Formula & Symmetry & System & Functional & Remark & Electron effective mass m* [mₑ] \\
\hline
Ga$_{4}$TeSe$_{2}$S & P3m1 & P3m1 configuration, 25% heteroatomic pairs & PBE+D3(BJ) & - & 0.12 \\
Mg$_{2}$LaNbO$_{6}$ & Fm-3m & - & DFT (PBE) & doubtful: the gap is so narrow that the bands may be inverted & 0.20 \\